Relaxed structures from a DFT study of a Ga vacancy near the interface of Al2O3 on In0.5Ga0.5As(110)

They can include metastable forms and reference structures, such as a clean host or a free molecule. Learned potentials proposed many of the starting structures, and made any amorphous part.

A periodic cell (Al60As54Ga29H4In24O90, charge +3), relaxed in r2SCAN:
261
Lattice="11.849 0 0 0 12.4576 0 0.4713 -0.3127 30.4117" pbc="T T T"
As 1.623 4.054 0.158
As 1.66 8.139 0.24
As 7.338 8.256 0.16
As 7.824 4.155 0.439
As 1.599 12.333 0.359
Ga 3.1 6.059 0.474
Ga 9.071 1.906 0.624
Ga 8.891 6.467 0.652
Ga 8.903 10.049 0.696
Ga 2.717 1.998 0.837
Ga 2.73 10.22 0.826
As 7.71 12.285 0.783
H 8.501 12.304 2.078
In 0.18 4.072 2.352
In 6.039 8.145 2.435
In 0.232 8.168 2.431
In 6.098 4.091 2.455
In 0.118 12.289 2.518
As 10.45 1.978 2.645
As 4.425 2.054 2.604
As 4.415 6.1 2.583
As 10.406 6.155 2.564
As 4.386 10.187 2.639
As 10.395 10.185 2.639
In 5.813 12.332 2.655
Ga 8.948 1.917 4.636
As 1.647 4.027 4.572
As 7.611 4.013 4.61
Ga 3.078 6.053 4.635
Ga 8.987 6.084 4.615
As 1.701 8.131 4.616
As 7.575 8.144 4.592
Ga 8.941 10.207 4.636
As 1.685 12.313 4.646
Ga 3.026 1.958 4.67
Ga 3.02 10.213 4.698
As 7.556 12.304 4.656
In 11.902 8.127 6.642
As 4.38 1.924 6.747
As 10.295 1.911 6.728
In 6.007 3.976 6.688
In 11.904 3.976 6.655
As 4.392 6.043 6.719
As 10.303 6.061 6.711
In 5.982 8.123 6.681
As 10.313 10.219 6.691
In 5.978 12.299 6.74
In 11.907 12.298 6.699
As 4.393 10.22 6.75
As 1.656 8.104 8.722
Ga 8.941 10.183 8.739
Ga 3.005 1.874 8.819
Ga 8.962 1.862 8.83
As 1.601 3.935 8.784
As 7.566 3.937 8.789
Ga 2.996 5.989 8.755
Ga 8.925 6.008 8.777
As 7.576 8.108 8.769
Ga 2.989 10.189 8.792
As 1.61 12.283 8.816
As 7.575 12.259 8.797
In 11.778 3.83 10.842
As 4.414 5.971 10.774
As 10.297 6.019 10.846
In 5.956 8.077 10.836
In 11.911 8.079 10.783
As 4.365 10.174 10.841
As 10.309 10.173 10.787
As 4.388 1.832 10.886
In 6.03 3.88 10.927
In 6.027 12.212 10.925
In 11.818 12.324 10.895
As 10.066 1.855 11.027
As 1.687 3.869 12.848
Ga 3.108 5.942 12.839
Ga 8.84 5.919 12.849
As 1.718 8.014 12.806
Ga 8.834 10.156 12.769
As 7.712 -0.131 12.889
As 7.677 3.795 12.938
As 7.543 8.049 12.912
Ga 3.012 10.14 12.911
Ga 3.074 1.801 12.996
As 1.608 12.237 12.977
In 11.848 7.894 14.748
As 10.325 9.952 14.691
As 10.222 5.832 14.949
As 4.452 5.956 14.913
In 0.352 4.184 15.039
In 6.018 8.039 15.044
As 4.407 10.121 14.959
In 11.741 12.121 14.987
In 6.111 12.171 15.03
As 4.486 1.831 15.085
In 6.146 3.852 15.094
As 9.618 1.21 15.34
Ga 2.685 6.313 16.605
Ga 2.708 9.945 16.746
As 8.063 -0.146 16.845
Ga 9.06 10.035 16.761
Ga 2.89 1.946 16.989
As 1.102 8.117 17.012
As 1.67 12.242 16.959
Ga 8.997 5.903 17.119
As 7.965 3.676 17.167
As 7.603 7.979 17.185
As 1.609 4.154 17.289
Ga 10.004 1.959 17.565
O 3.584 6.703 18.239
H 3.47 9.521 18.157
O 10.393 10.113 18.241
H 7.133 3.873 18.417
O 11.15 3.002 18.6
O 3.433 1.53 18.892
O 9.991 5.604 18.924
O 10.497 0.693 19.044
O 4.993 4.187 19.129
Al 11.007 11.495 19.169
Al 2.155 0.218 19.323
Al 11.43 4.64 19.302
Al 3.839 5.442 19.422
Al 3.877 8.069 19.357
O 5.28 9.184 19.533
Al 7.088 8.572 19.614
O 8.096 10.016 19.614
Al 9.794 9.232 19.691
O 0.801 11.303 19.764
O 8.817 7.794 19.866
Al 4.043 2.804 19.978
O 6.317 11.735 19.985
Al 11.279 1.968 20.111
O 2.797 4.218 20.223
O 3.256 11.338 20.176
O 1.179 1.443 20.329
Al 8.998 6.163 20.296
O 2.289 8.451 20.266
Al 4.941 10.734 20.336
O 5.961 2.416 20.417
Al 6.265 4.138 20.384
O 0.702 5.768 20.402
O 4.548 6.731 20.427
O 7.353 5.521 20.521
Al 1.917 10.188 20.514
O 11.325 8.661 20.637
O 10.107 10.878 20.725
Al 6.353 0.799 20.78
Al 8.146 11.304 20.755
O 10.945 3.711 20.858
Al 0.815 7.5 20.876
O 8.094 0.638 21.096
O 6.753 8.068 21.379
Al 1.707 4.702 21.53
Al 5.913 6.477 21.557
O 10.708 1.268 21.724
O 3.597 2.255 21.671
Al 1.925 1.871 21.857
O 5.421 4.654 21.867
O 9.826 6.047 21.908
Al 11.217 10.062 21.955
O 5.27 0.492 22.076
O 1.233 10.055 22.14
O 5.031 10.291 22.088
Al 9.039 1.502 22.259
Al 10.178 4.32 22.327
O 7.794 10.594 22.378
O 8.743 3.231 22.647
O 1.186 3.291 22.554
Al 6.5 9.351 22.551
O 2.662 5.548 22.724
O 0.597 7.158 22.686
O 1.457 0.582 22.998
Al 4.853 2.056 23.011
Al 10.661 7.257 23.021
Al 11.509 0.507 23.101
O 5.209 6.723 23.145
O 10.453 8.983 23.155
Al 4.786 11.688 23.245
Al 4.373 5.137 23.347
O 11.065 11.329 23.296
O 8.965 0.522 23.728
Al 1.99 9.754 23.712
O 11.156 4.485 23.761
O 2.913 8.272 23.832
O 6.468 2.035 23.91
Al 1.995 6.716 23.925
O 4.305 3.51 24.043
Al 7.981 11.471 23.96
O 3.251 10.963 24.139
O 4.116 0.814 24.158
Al 7.595 3.377 24.152
O 6.173 8.838 24.182
O 6.278 11.759 24.201
Al 0.491 3.089 24.335
O 11.209 1.65 24.398
Al 4.556 7.757 24.4
Al 2.384 0.663 24.52
O 10.173 6.827 24.648
Al 10.74 10.119 24.596
O 6.902 4.83 24.676
O 3.649 6.121 24.919
O 0.722 9.769 24.91
O 2.095 2.334 24.988
O 8.886 10.346 24.958
Al 6.011 0.725 25.303
Al 9.521 1.36 25.254
Al 11.27 5.438 25.294
O 8.836 3.002 25.373
O 0.947 6.492 25.406
Al 3.73 2.901 25.591
O 12.12 3.936 25.89
Al 6.587 8.605 25.899
O 7.738 0.537 25.974
Al 3.361 11.089 25.969
O 2.105 -0.12 26.058
O 7.552 7.102 26.07
O 4.849 8.286 26.122
Al 9.301 7.125 26.173
Al 6.87 5.409 26.308
O 4.954 11.568 26.334
O 5.016 1.877 26.359
O 10.798 10.398 26.376
Al 3.819 5.709 26.656
O 3.027 4.088 26.758
O 10.229 5.741 26.783
O 2.545 9.79 26.832
Al 0.679 10.025 26.772
Al 9.007 10.185 26.792
O 10.11 1.496 26.901
O 7.159 9.91 26.938
O 5.405 5.551 27.121
Al 9.006 3.137 27.175
Al 1.219 6.903 27.161
Al 1.358 3.754 27.275
O 9.472 8.457 27.308
O 7.755 4.399 27.5
O 2.934 7.055 27.453
Al 3.772 8.652 27.516
O 12.182 8.359 27.612
Al 7.936 0.417 27.741
Al 5.779 10.816 27.717
Al 1.785 0.406 27.801
O 0.967 2.052 27.824
O 0.78 5.356 27.98
O 0.523 11.548 27.97
O 9.101 11.547 27.994
Al 4.964 1.291 28.112
O 6.298 -0.038 28.325
O 3.389 0.648 28.341
Al 11.11 1.937 28.26
O 8.051 2.071 28.276
O 10.425 3.587 28.34
Al 10.89 5.286 28.365
O 4.754 9.663 28.507
Al 10.688 8.322 28.633
Al 6.955 3.398 28.847
Al 10.747 11.55 28.796
O 5.433 2.661 29.041
O 10.531 6.673 29.38
O 10.716 0.782 29.525
O 10.597 9.877 29.512
H 4.63 5.789 29.737

A periodic cell (Al60As54Ga29H4In24O90, charge +3), relaxed in r2SCAN:
261
Lattice="11.849 0 0 0 12.4576 0 0.4713 -0.3127 30.4117" pbc="T T T"
As 1.649 4.061 0.17
As 7.358 8.246 0.186
As 1.694 8.149 0.278
As 1.629 12.361 0.347
As 7.826 4.13 0.432
Ga 3.129 6.058 0.49
Ga 9.084 1.881 0.629
Ga 8.9 6.439 0.654
Ga 8.928 10.029 0.716
Ga 2.753 10.248 0.823
As 7.727 12.268 0.807
Ga 2.76 2.019 0.856
H 8.525 12.292 2.097
In 0.212 4.084 2.368
In 6.128 4.11 2.476
In 0.249 8.177 2.456
In 6.064 8.164 2.461
In 0.157 12.31 2.515
As 10.477 1.991 2.642
As 4.457 2.075 2.626
As 4.44 6.122 2.607
As 10.425 6.16 2.571
As 4.412 10.21 2.64
As 10.428 10.207 2.655
In 5.845 12.353 2.696
As 1.674 4.061 4.594
As 7.643 4.052 4.629
Ga 9.023 6.117 4.636
As 1.727 8.168 4.648
As 7.615 8.182 4.612
As 1.716 12.352 4.65
Ga 3.059 1.997 4.691
Ga 8.992 1.955 4.651
Ga 3.101 6.085 4.659
Ga 8.98 10.248 4.665
Ga 3.045 10.252 4.694
As 7.593 12.344 4.692
As 10.331 1.969 6.74
In 6.048 4.038 6.718
In 11.944 4.029 6.688
As 4.425 6.103 6.745
As 10.338 6.114 6.737
In 6.019 8.176 6.699
In 11.928 8.184 6.681
As 4.436 10.277 6.736
As 10.346 10.28 6.723
In 11.944 12.359 6.704
As 4.422 1.985 6.763
In 6.019 12.36 6.787
Ga 3.055 1.962 8.836
As 1.647 4.019 8.812
As 7.614 4.013 8.817
Ga 3.025 6.078 8.783
Ga 8.966 6.085 8.815
As 1.682 8.189 8.768
As 7.613 8.18 8.79
Ga 3.026 10.269 8.763
Ga 8.966 10.268 8.776
As 1.669 12.363 8.803
Ga 9.029 1.94 8.867
As 7.615 12.348 8.854
As 4.406 6.075 10.831
In 11.914 8.177 10.827
As 4.435 10.279 10.779
As 10.343 10.293 10.823
In 11.867 -0.01 10.853
As 4.434 1.94 10.909
In 11.851 3.912 10.885
In 6.058 3.999 10.938
As 10.337 6.096 10.888
In 5.987 8.157 10.856
In 6.077 12.321 11.009
As 10.123 1.958 11.066
Ga 3.057 10.235 12.806
Ga 8.839 10.338 12.787
As 1.687 -0.13 12.901
Ga 3.056 6.02 12.89
As 1.723 8.145 12.858
As 7.585 8.192 12.93
As 7.806 0.123 12.957
Ga 3.082 1.943 12.993
As 1.647 3.97 12.957
As 7.639 4.027 13.011
Ga 8.95 6.081 12.955
As 10.276 10.222 14.768
As 4.501 10.272 14.79
In 11.794 -0.104 14.865
As 4.425 6.06 14.944
In 11.882 8.194 14.865
As 10.148 1.904 15.005
As 10.379 6.054 14.999
In 6.008 8.127 15.032
In 6.129 -0.122 15.067
As 4.442 1.951 15.122
In 11.932 3.912 15.093
In 6.104 3.958 15.144
Ga 2.66 6.39 16.654
Ga 2.976 10.342 16.692
Ga 8.946 10.078 16.827
As 1.604 -0.052 16.895
As 7.909 -0.141 16.994
Ga 2.817 2.073 17.015
As 1.421 8.453 16.987
As 7.973 3.696 17.1
Ga 9.027 5.921 17.064
As 7.565 7.969 17.176
As 1.513 4.276 17.279
Ga 9.945 1.829 17.429
H 3.949 10.382 17.926
O 10.332 10.042 18.241
O 3.561 6.667 18.321
H 7.189 3.902 18.384
O 11.048 2.92 18.545
O 3.404 1.497 18.877
O 9.997 5.572 18.894
O 10.469 0.603 18.978
O 4.978 4.113 19.133
Al 11.427 4.56 19.218
Al 10.973 11.418 19.152
Al 2.123 0.184 19.279
Al 3.796 5.332 19.425
Al 3.869 7.899 19.549
O 5.176 9.083 19.537
Al 7.047 8.492 19.608
O 8.05 9.939 19.634
Al 9.755 9.156 19.693
O 0.779 11.236 19.694
O 8.776 7.72 19.864
Al 11.231 1.901 20.043
Al 4.032 2.724 19.985
O 6.274 11.661 19.957
O 2.769 4.123 20.236
O 3.204 11.314 20.198
O 1.137 1.381 20.3
Al 8.996 6.086 20.27
O 2.28 8.411 20.29
Al 4.881 10.678 20.291
O 5.948 2.335 20.388
Al 6.254 4.055 20.382
O 0.7 5.726 20.399
O 7.346 5.442 20.528
O 4.521 6.564 20.517
Al 1.877 10.155 20.506
O 11.299 8.598 20.626
O 10.078 10.81 20.719
Al 6.326 0.72 20.762
O 10.953 3.656 20.816
Al 8.126 11.229 20.767
Al 0.787 7.439 20.89
O 8.065 0.56 21.08
O 6.7 7.993 21.37
Al 1.669 4.637 21.521
Al 5.94 6.363 21.598
O 10.675 1.2 21.682
O 3.575 2.175 21.669
Al 1.893 1.807 21.826
O 5.444 4.538 21.901
O 9.813 5.981 21.89
Al 11.181 9.998 21.953
O 5.26 0.433 22.071
O 1.193 10.005 22.128
O 4.999 10.234 22.056
Al 9.013 1.436 22.236
Al 10.179 4.25 22.291
O 7.766 10.522 22.381
O 1.161 3.221 22.546
Al 6.459 9.291 22.535
O 8.733 3.167 22.622
O 2.634 5.477 22.72
O 0.572 7.108 22.693
O 1.428 0.52 22.976
Al 4.833 1.995 23.007
Al 10.631 7.19 23.015
Al 11.48 0.448 23.068
O 10.421 8.918 23.149
O 5.209 6.628 23.17
Al 4.76 11.625 23.226
Al 4.342 5.058 23.345
O 11.033 11.27 23.285
O 8.937 0.461 23.71
O 11.137 4.428 23.741
Al 1.965 9.689 23.697
O 2.893 8.207 23.809
O 6.448 1.975 23.903
Al 1.971 6.65 23.922
O 4.277 3.441 24.048
Al 7.954 11.411 23.96
Al 7.581 3.316 24.131
O 3.226 10.898 24.122
O 4.091 0.75 24.151
O 6.135 8.777 24.167
O 6.25 11.693 24.19
Al 0.469 3.026 24.318
O 11.181 1.591 24.369
Al 4.531 7.686 24.395
Al 2.355 0.602 24.5
O 10.141 6.763 24.641
Al 10.717 10.06 24.589
O 6.904 4.772 24.666
O 3.609 6.06 24.915
O 0.697 9.705 24.898
O 2.066 2.268 24.985
O 8.865 10.286 24.953
Al 9.504 1.299 25.234
Al 5.987 0.662 25.293
Al 11.241 5.375 25.281
O 8.818 2.938 25.358
O 0.917 6.431 25.4
Al 3.703 2.83 25.593
O 12.089 3.873 25.875
Al 6.561 8.547 25.885
O 2.073 -0.185 26.038
O 7.718 0.469 25.962
Al 3.338 11.032 25.953
O 7.527 7.046 26.064
O 4.825 8.219 26.115
Al 9.275 7.067 26.169
Al 6.851 5.347 26.296
O 4.932 11.506 26.32
O 5.004 1.819 26.352
O 10.778 10.34 26.37
Al 3.792 5.647 26.65
O 3.001 4.025 26.752
O 10.204 5.683 26.776
O 2.524 9.73 26.818
Al 0.66 9.968 26.763
Al 8.985 10.126 26.786
O 10.092 1.433 26.884
O 7.136 9.851 26.925
O 5.381 5.482 27.102
Al 8.985 3.076 27.159
Al 1.193 6.843 27.152
Al 1.33 3.696 27.257
O 9.451 8.4 27.304
O 7.735 4.338 27.491
O 2.909 6.994 27.452
Al 3.749 8.593 27.508
O 12.165 8.303 27.61
Al 7.917 0.357 27.73
Al 5.756 10.758 27.704
Al 1.765 0.351 27.786
O 0.949 2 27.82
O 0.755 5.295 27.969
O 0.508 11.49 27.964
O 9.082 11.488 27.99
Al 4.951 1.234 28.103
Al 11.09 1.878 28.244
O 6.28 -0.098 28.314
O 3.375 0.59 28.301
O 8.036 2.01 28.268
O 10.405 3.527 28.326
Al 10.865 5.229 28.358
O 4.731 9.607 28.497
Al 10.668 8.272 28.629
Al 6.945 3.339 28.846
Al 10.731 11.498 28.787
O 5.423 2.597 29.045
O 10.52 6.621 29.373
O 10.704 0.73 29.515
O 10.591 9.829 29.509
H 4.66 5.801 29.755

A periodic cell (Al60As54Ga29H4In24O90, charge +1), relaxed in r2SCAN:
261
Lattice="11.849 0 0 0 12.4576 0 0.4713 -0.3127 30.4117" pbc="T T T"
As 1.598 4.109 0.125
As 1.576 8.218 0.175
As 7.321 8.284 0.157
As 1.569 12.403 0.322
As 7.801 4.182 0.445
Ga 3.038 6.172 0.471
Ga 9.045 1.936 0.644
Ga 8.867 6.496 0.666
Ga 8.89 10.065 0.709
Ga 2.679 10.275 0.836
As 7.688 12.31 0.779
Ga 2.687 2.063 0.856
H 8.483 12.326 2.068
In 0.16 4.108 2.337
In 0.226 8.203 2.426
In 6.011 8.182 2.441
In 6.062 4.136 2.474
In 0.104 12.326 2.505
As 10.435 2.008 2.644
As 4.397 2.086 2.605
As 4.38 6.134 2.559
As 10.389 6.189 2.565
As 4.353 10.223 2.622
As 10.382 10.214 2.639
In 5.79 12.367 2.667
As 7.594 4.038 4.606
As 1.635 4.058 4.553
Ga 3.068 6.091 4.635
Ga 8.969 6.116 4.63
As 1.687 8.159 4.607
As 7.56 8.175 4.581
Ga 8.929 10.243 4.646
As 1.668 12.334 4.63
As 7.538 12.334 4.648
Ga 3.004 1.987 4.68
Ga 8.938 1.953 4.652
Ga 3.013 10.243 4.707
In 11.898 3.989 6.645
In 11.895 8.14 6.645
As 4.369 1.936 6.748
As 10.3 1.914 6.719
In 6.002 3.991 6.702
As 4.39 6.06 6.712
As 10.296 6.07 6.712
In 5.98 8.143 6.687
As 10.304 10.229 6.692
In 11.909 12.304 6.702
As 4.385 10.239 6.756
In 5.983 12.317 6.757
As 1.645 8.107 8.726
Ga 2.998 1.878 8.826
As 1.613 3.949 8.763
As 7.577 3.938 8.792
Ga 2.997 6.006 8.751
Ga 8.923 6.024 8.79
As 7.574 8.121 8.77
Ga 2.99 10.186 8.806
Ga 8.941 10.205 8.753
As 1.609 12.281 8.819
As 7.581 12.28 8.805
Ga 9.002 1.876 8.856
In 11.789 3.831 10.81
As 4.415 5.959 10.774
In 5.956 8.071 10.843
In 11.902 8.091 10.795
As 10.298 10.178 10.805
As 4.384 1.825 10.889
In 6.035 3.871 10.929
As 10.309 6.016 10.851
As 4.36 10.164 10.851
In 6.022 12.206 10.93
In 11.83 12.309 10.903
As 10.121 1.86 11.039
As 1.685 3.851 12.845
Ga 3.102 5.93 12.836
Ga 8.832 5.901 12.842
As 1.71 7.996 12.823
Ga 8.799 10.17 12.783
As 7.686 -0.122 12.899
As 7.682 3.773 12.945
As 7.547 8.033 12.919
Ga 3.019 10.116 12.929
Ga 3.078 1.79 13.005
As 1.617 12.218 12.99
As 10.311 9.935 14.69
In 11.836 7.88 14.763
As 10.215 5.808 14.945
As 4.436 5.935 14.923
In 0.344 4.161 15.033
In 6.01 8.013 15.039
As 4.391 10.089 15.002
In 6.122 12.118 15.013
In 11.72 12.112 14.974
As 4.487 1.798 15.102
In 6.133 3.831 15.082
As 9.6 1.203 15.336
Ga 2.672 6.306 16.604
Ga 2.676 9.904 16.757
Ga 9.056 10.034 16.758
As 8.05 -0.156 16.872
Ga 2.88 1.916 16.982
As 1.068 8.079 17.047
As 1.635 12.218 16.981
Ga 8.998 5.878 17.11
As 7.959 3.653 17.182
As 7.607 7.957 17.185
As 1.596 4.144 17.297
Ga 9.993 1.927 17.564
O 3.587 6.69 18.237
H 3.449 9.486 18.182
O 10.405 10.095 18.241
H 7.17 3.872 18.462
O 11.134 2.978 18.606
O 3.437 1.512 18.901
O 10.003 5.585 18.931
O 10.504 0.671 19.06
O 4.99 4.173 19.127
Al 11.028 11.479 19.153
Al 2.159 0.205 19.326
Al 11.452 4.622 19.277
Al 3.882 8.061 19.345
Al 3.837 5.43 19.419
O 5.291 9.171 19.533
Al 7.099 8.552 19.606
O 8.101 10 19.611
Al 9.803 9.22 19.686
O 0.806 11.286 19.793
O 8.832 7.782 19.883
Al 4.044 2.792 19.978
O 6.325 11.724 19.984
Al 11.286 1.954 20.109
O 2.8 4.205 20.229
O 3.267 11.325 20.181
O 1.186 1.43 20.338
Al 9.012 6.146 20.294
O 2.303 8.436 20.281
Al 4.951 10.72 20.332
O 5.966 2.406 20.418
Al 6.272 4.128 20.368
O 0.714 5.762 20.403
O 4.555 6.719 20.422
O 7.362 5.512 20.527
Al 1.932 10.173 20.521
O 11.339 8.653 20.637
O 10.111 10.864 20.721
Al 8.161 11.293 20.743
Al 6.36 0.789 20.777
O 10.982 3.704 20.862
Al 0.825 7.489 20.872
O 8.1 0.628 21.097
O 6.758 8.056 21.378
Al 1.705 4.691 21.53
Al 5.92 6.465 21.551
O 10.716 1.264 21.73
O 3.603 2.247 21.676
Al 1.931 1.863 21.864
O 5.427 4.642 21.86
O 9.838 6.032 21.912
Al 11.231 10.055 21.944
O 5.276 0.484 22.073
O 1.247 10.044 22.147
O 5.038 10.282 22.087
Al 9.048 1.493 22.256
Al 10.203 4.307 22.325
O 7.801 10.585 22.368
Al 6.508 9.342 22.544
O 8.76 3.223 22.641
O 1.197 3.281 22.567
O 2.666 5.537 22.721
O 0.605 7.148 22.686
O 1.465 0.572 23.005
Al 4.861 2.048 23.01
Al 10.671 7.247 23.019
Al 11.517 0.5 23.105
O 5.215 6.71 23.142
O 10.462 8.974 23.144
Al 4.793 11.68 23.244
Al 4.376 5.126 23.337
O 11.072 11.321 23.286
O 8.975 0.514 23.727
Al 2.003 9.747 23.718
O 11.165 4.473 23.772
O 2.923 8.264 23.83
O 6.479 2.03 23.901
Al 2.002 6.708 23.923
Al 7.991 11.461 23.947
O 4.314 3.505 24.044
Al 7.608 3.371 24.143
O 3.262 10.956 24.146
O 4.124 0.805 24.156
O 6.179 8.829 24.175
O 6.292 11.755 24.191
O 11.217 1.64 24.406
Al 0.503 3.079 24.351
Al 4.564 7.745 24.398
Al 2.392 0.654 24.529
O 10.186 6.824 24.649
Al 10.746 10.109 24.581
O 6.924 4.83 24.662
O 3.652 6.111 24.914
O 0.728 9.76 24.904
O 8.887 10.332 24.943
O 2.108 2.326 24.988
Al 6.018 0.714 25.303
Al 9.524 1.352 25.257
Al 11.283 5.43 25.302
O 8.844 2.997 25.368
O 0.955 6.488 25.404
Al 3.735 2.9 25.596
O 12.138 3.93 25.905
Al 6.594 8.603 25.894
O 7.75 0.536 25.971
Al 3.37 11.095 25.982
O 2.103 -0.128 26.065
O 7.563 7.102 26.063
O 4.857 8.278 26.117
Al 9.312 7.125 26.175
O 5.033 1.88 26.349
Al 6.883 5.407 26.293
O 4.972 11.573 26.316
O 10.799 10.401 26.351
Al 3.82 5.704 26.653
O 3.029 4.084 26.763
O 10.23 5.734 26.781
O 2.55 9.788 26.827
Al 0.676 10.029 26.765
Al 9.017 10.185 26.782
O 10.112 1.498 26.903
O 7.169 9.912 26.924
O 5.412 5.543 27.096
Al 9.016 3.14 27.172
Al 1.22 6.912 27.161
Al 1.364 3.754 27.314
O 9.479 8.461 27.303
O 2.939 7.055 27.44
O 7.766 4.404 27.488
Al 3.777 8.651 27.514
O 12.173 8.365 27.587
Al 7.954 0.424 27.741
Al 5.795 10.823 27.704
Al 1.787 0.387 27.841
O 0.971 2.038 27.829
O 0.775 5.372 27.976
O 0.512 11.533 27.959
O 9.111 11.546 27.982
Al 4.98 1.297 28.104
O 6.313 -0.033 28.312
O 3.416 0.63 28.299
Al 11.114 1.933 28.267
O 8.055 2.08 28.271
O 10.434 3.588 28.335
Al 10.888 5.292 28.374
O 4.768 9.67 28.482
Al 10.695 8.328 28.64
Al 6.963 3.413 28.848
Al 10.748 11.552 28.812
O 5.438 2.676 29.019
O 10.521 6.682 29.372
O 10.707 0.782 29.524
O 10.592 9.883 29.511
H 4.575 5.87 29.732
